Computed values

| formula | symmetry | theory | remark | Sn2S3Se–Sn2S3Te mixing energy (P-1 endmembers as reference) [meV per atom] |
|---|---|---|---|---|
| triclinic Sn4S6TeSe | P1 | rVV10 | doubtful: the cell and its end members may not have kept one structure | 10.49 |